First-principles data

compound & space group & theory & remark & result \\
\hline
LiNa2I3 & Immm & r²SCAN+rVV10 & - & E_above_hull 10 meV atom⁻¹; cohesive energy per atom 2.80 eV atom⁻¹; calculated density 3.91 g/cm^3; ΔE_f with SOC -1.412 eV atom⁻¹ \\
CrMoB & Pmma & r²SCAN & - & E_f -0.30 eV atom⁻¹ \\
Cu4Sr5 & P63/mcm & r²SCAN & - & ε_2 at 0.5 eV excluding the intraband (Drude) term 67; ε_2 at 0.75 eV excluding the intraband (Drude) term 49; ε_2 at 1 eV excluding the intraband (Drude) term 35; ε_2 at 1.25 eV excluding the intraband (Drude) term 24; ε_2 at 1.5 eV excluding the intraband (Drude) term 13; ε_2 at 2 eV excluding the intraband (Drude) term 5.5 \\
Co5Fe & P-62m & r²SCAN & - & log-log slope of magnetic moment versus volume 0.53; bulk modulus 215 GPa \\
AuCu3-type Pd3La & - & r²SCAN & - & Fermi-level density of states 0.23 per eV per atom \\
AlCa2F8 & C2/m & r²SCAN & - & Pugh's ratio B/G 2.57; longitudinal wave velocity 5.96 km/s; transverse sound velocity 3.01 km/s; average sound velocity 3.38 km/s; Debye temperature (Θ_D) 433 K; lower limit of lattice thermal conductivity 1.2 W/(m·K) \\
Sr8As5Te & I-4 & r²SCAN+rVV10 & - & minimum strontium–arsenic bond distance d_min 3.10 angstrom; minimum strontium–tellurium bond distance d_min 3.26 angstrom \\
Nb5ScC3 & C2/m & r²SCAN & - & average QTAIM charge of Sc 1.55 e; average QTAIM charge of Nb 0.93 e; average QTAIM charge of C -2.06 e \\
RaCu2O4 & I41/a & r²SCAN & - & E_above_hull 0.0 meV atom⁻¹; cohesive energy per atom 4.28 eV atom⁻¹; calculated density 7.11 g/cm^3; ΔE_f with SOC -1.339 eV atom⁻¹ \\
D019 SnMg3 & - & r²SCAN & - & ε_2 at 3 eV excluding the intraband (Drude) term 10; ε_2 at 5 eV excluding the intraband (Drude) term 1.7 \\
C22H28MnN4O6 & P-1 & r²SCAN+rVV10 & - & bulk modulus B 21 GPa \\
Y2Cr3O12 & Fddd & r²SCAN & - & hydrostatic pressure coefficient of the energy gap 1.5 meV/GPa; theoretical bandgap volume deformation potential α_V -0.11 eV; theoretical V(∂E_g^dir/∂V) -0.11 eV; bulk modulus 72.8 GPa \\
ReSc2Si2 & P4/mbm & r²SCAN & - & unscreened plasma frequency 3.35 eV; RMS Fermi velocity 4.33 ×10⁵ m/s; product of resistivity and mean free path 19.7 ×10⁻¹⁶ Ω m²; lowest free-carrier plasma energy 3.33 eV; max. plasma freq. 3.35 eV; ρλ product along the best axis 19.6 ×10⁻¹⁶ Ω m² \\
In2AuLa8 & C2/m & r²SCAN & - & unscreened plasma frequency 2.02 eV; RMS Fermi velocity 2.50 ×10⁵ m/s; product of resistivity and mean free path 32.3 ×10⁻¹⁶ Ω m²; lowest free-carrier plasma energy 1.78 eV; max. plasma freq. 2.42 eV; ρλ product along the best axis 23.7 ×10⁻¹⁶ Ω m² \\
In3Pd3Mg & R-3m & r²SCAN & - & bulk modulus B 106 GPa \\
NaSmMgCl6 & P-31c & r²SCAN+rVV10 & 4f levels left out & E_above_hull 37 meV atom⁻¹; calculated density 2.96 g/cm^3 \\